DFT results

A neutral vacant Co site ($\mathrm{Vac_{Co}}$) (next to 5 Co, 2 Ni and 6 Ti) in Ti$_5$Co$_6$Ni (#12) (24-atom supercell, referenced to the pure elements) was studied in r²SCAN, where its formation energy equals 0.59 eV.